Calculated properties

DFT-PBEsol predicts that Mg<sub>2</sub>Nb<sub>2</sub>O<sub>7</sub> (space group C2/m) has a hole mass (harmonic mean over directions) of 1.524 m_e. DFT-HSE06 gives SrMnSO<sub>6</sub> (space group P312) a hole mass (harmonic mean over directions) of 2.248 m_e, a shear modulus (Hill average) of 67.72 GPa, a Young's modulus (Hill average) of 173.7 GPa, an elastic constant C11 of 303.0 GPa, an elastic constant C12 of 117.2 GPa and an elastic constant C13 of 61.93 GPa. DFT (LDA) gives C<sub>6</sub>H<sub>4</sub>F<sub>8</sub>N<sub>2</sub>O<sub>6</sub> (space group P-1) (under an applied pressure of 2 GPa) (remark: doubtful) a hole mass (harmonic mean over directions) of 5.981 m_e. DFT-r2SCAN gives La<sub>2</sub>AlLuO<sub>6</sub> (space group Pm) (+2% strain along the [001] axis, no transverse cell relaxation) (remark: doubtful) a hole mass (harmonic mean over directions) of 3.125 m_e. DFT (LDA) gives C<sub>4</sub>H<sub>2</sub>N<sub>10</sub>O<sub>7</sub> (space group Pc) (under an applied pressure of 1.5 GPa) (remark: doubtful) a hole mass (harmonic mean over directions) of 2.954 m_e. DFT-r2SCAN predicts that Ga<sub>2</sub>TeSe<sub>4</sub> (space group I4/m) (uniaxial [001] strain of +2%) has a hole mass (harmonic mean over directions) of 1.170 m_e, an energy relative to the unstrained cell of 2.490 meV/atom and a uniaxial stress, positive in tension of 1.566 GPa. TASK gives C<sub>10</sub>H<sub>4</sub>F<sub>2</sub>O<sub>2</sub>S (space group Pnma) (under an applied pressure of 1.5 GPa) a hole mass (harmonic mean over directions) of 7.918 m_e. DFT (LDA) gives Mg<sub>4</sub>S<sub>2</sub>SeTe (space group I-42m) (remark: doubtful) a hole mass (harmonic mean over directions) of 0.899 m_e. mBJ predicts that CSe<sub>2</sub> (carbon diselenide) (space group Pa-3) (under an applied pressure of 1.5 GPa) has a hole mass (harmonic mean over directions) of 1.044 m_e. GLLB-SC gives Ba<sub>4</sub>Ca<sub>2</sub>SnGeTe<sub>8</sub> (space group C2/m) ([001]–[010] shear strain: +1.5%) (remark: doubtful) a hole mass (harmonic mean over directions) of 0.897 m_e. DFT (LDA) gives aluminium trichloride (space group No. 14) (pressurized to 8 GPa) a hole mass (harmonic mean over directions) of 1.185 m_e. DFT (LDA) predicts that LiVSe<sub>2</sub> (space group R3m) ((0001)-plane biaxial strain: -0.75%) has a hole mass (harmonic mean over directions) of 1.298 m_e, an energy relative to the unstrained cell of 1.144 meV/atom and a mean in-plane stress, positive in tension of -1.450 GPa. DFT-PBEsol predicts that Cs<sub>4</sub>Pb<sub>4</sub>I<sub>3</sub>Cl<sub>9</sub> (space group Pm) ((100)-plane biaxial strain: +2%) has a hole mass (harmonic mean over directions) of 1.753 m_e, an energy relative to the unstrained cell of 1.580 meV/atom and a mean in-plane stress, positive in tension of 0.378 GPa. LAK predicts that chalcopyrite magnesium silicon phosphide (space group I-42d) has a hole mass (harmonic mean over directions) of 0.406 m_e. SCAN predicts that KMnCl3 (space group Pm-3m) has a hole mass (harmonic mean over directions) of 1.307 m_e and a largest spin moment on one atom of 4.372 μB. In the lab, KMnCl3 (α, Pnma) shows an ordered moment of 4.6 μB (for Mn). SCAN+rVV10 predicts that BaYAlO4 (space group I4mm) has a hole mass (harmonic mean over directions) of 1.332 m_e.